orthorhombic Cl4 Ga3 O4 Tl1 in Fmm2, #42 was studied in r2SCAN+D3(BJ), where its V/N equals 17.2 Å³/atom.
Within SCAN+rVV10, LaSeAt in R-3m is found to have a V/N of 38.8 Å³/atom.